| Formula | Space group | Case | Functional | Remark | Total magnetic moment per atom [μB per atom] |
|---|---|---|---|---|---|
| FeZn | P4/mmm | (101) surface, 10.5 Å thick layer | hybrid DFT (HSE06) | doubtful: the cells may be in different spin or electronic states, so their differences needn't come from the stated change | 1.38 |
| VMn5Ga4 | P4/mmm | (110) surface, 6.0 Å thick layer | DFT (r2SCAN) | doubtful | 1.42 |
| CoNi2 | I41/amd | (001) surface, 15.5 Å film | DFT-PBEsol | - | 1.04 |
| Ba2NiF6 | - | (0001)-cut slab, ~9 Å thick, indexed on the ordered crystal's axes, outermost Ba replaced by Pb | DFT-PBEsol | - | 0.22 |
| Co4NiIn5 | P4/mmm | (110) surface, 8.7 Å thick layer | DFT (r2SCAN) | - | 0.58 |
| Fe2Al | I41/amd | (110) surface, 5.0 Å thick layer | r²SCAN+rVV10 | - | 1.81 |
| Ba2SrFeO6 | I4/m | - | DFT-PBEsol | - | 0.40 |
| Mn2ZnC | R-3m | - | DFT-PBEsol | - | 0.93 |
| Rh4Ni3Ge | I4/mmm | - | DFT-PBEsol | doubtful | 0.18 |
| manganese hexafluorotitanate | Fm-3m | (001) surface, 15.8 Å thick layer | DFT (r2SCAN) | - | 0.62 |
| MnPt4Ni4 | I4/mmm | - | hybrid DFT (HSE06) | - | 0.96 |
| CrCo5 | Cm | (010) surface, 3.7 Å thick layer | vdW-DF2 | doubtful | 1.05 |
| MnGeCl4 | C2/m | - | r²SCAN+rVV10 | - | 0.83 |
| Ca2MnI6 | R-3 | - | rVV10 | - | 0.56 |
| 3R-silver nickelate | - | - | DFT (r2SCAN) | - | 0.25 |
| Ta2Nb2CrN5 | I4mm | - | r²SCAN+rVV10 | not the ground state | 0.30 |